PET-MAD (a learned potential, unrelaxed) predicts that the Se dopant occupying Si site 4 in plane 2 of an amorphous Ti₀.₅₀Si₀.₅₀ contact to Si (3 Ti and 3 Si nearest neighbors, sample 14) has an energy of segregation from the bulk of -0.725 eV.

PET-MAD (a learned potential, unrelaxed) gives the P-doped a-Ti₀.₅₀(Si,Ge)0.50/Si₀.₅Ge₀.₅ interface (sample 6, dopant on Si site 9 of the film, next to 4 Ti, 1 Ge and 1 Si) an energy of segregation from the bulk of -0.916 eV.

PET-MAD (a learned potential, unrelaxed) gives B substituting for Si in plane 3 (site 1, 4 Si neighbors) at the a-Ti₀.₅₀Si₀.₅₀/Si interface, sample 11 an energy of segregation from the bulk of -0.26 eV.

r2SCAN (VASP, relaxed) gives substitutional B on Si site 4 (2 Ti and 3 Si neighbors) in layer 2 of the a-Ti₀.₅₀(Si,Ge)0.50/Si₀.₅Ge₀.₅ interface (sample 13) an energy of segregation from the bulk of 0.343 eV, a change in electron Schottky barrier height of 0.0712 eV and a volume increase due to the dopant of -13.5 Å^3.

HSE06 (our DFT code, unrelaxed) predicts that the Sb-on-Si substitution with 3 Ti, 2 Ge and 1 Si neighbours at the a-Ti₀.₆₂(Si,Ge)0.38-on-Si₀.₅Ge₀.₅ contact (layer 1, site 1, sample 3) has an energy of segregation from the bulk of -1.70 eV and a change in electron Schottky barrier height of -0.161 eV.

PET-MAD (a learned potential, unrelaxed) predicts that substitutional S on Ge site 2, coordinated by 1 Ti, 3 Ge and 1 Si, in atomic layer 1 of the Si₀.₅Ge₀.₅/amorphous Ti₀.₅₀(Si,Ge)0.50 interface (sample 3) has an energy of segregation from the bulk of -1.40 eV.

HSE06 + spin-orbit coupling predicts that the As dopant occupying Si site 2 in plane 2 of an amorphous Ti₀.₅₀Si₀.₅₀ contact to Si (1 Ti and 4 Si nearest neighbors, sample 26) has an energy of segregation from the bulk of -0.554 eV and a change in electron Schottky barrier height of -0.106 eV.

PET-MAD (a learned potential, unrelaxed) predicts that In substituting for Si in plane 3 (site 3, 4 Si neighbors) at the a-Ti₀.₅₀Si₀.₅₀/Si interface, sample 3 has an energy of segregation from the bulk of -0.315 eV.

HSE06 + spin-orbit coupling predicts that In for Ge in plane 3 (site 4, with 1 Ti, 1 Ge and 3 Si as neighbours) at a contact of amorphous Ti0.33(Si,Ge)0.67 on Si0.5Ge0.5, sample 4 has an energy of segregation from the bulk of -0.758 eV and a change in electron Schottky barrier height of 0.469 eV.